crystal, space group, case, theory, result
Ba2TiSnO6, Fm-3m, "neutral Ti vacancy, 40-atom cell", HLE16, total magnetic moment per cell 4.002 μ_B; maximum spin magnetic moment on a single atom 0.395 μ_B
Ir2CoZn, -, "(100) thin film, thickness ≈ 9 Å", optPBE-vdW, magnetic moment per atom 0.2 μ_B/atom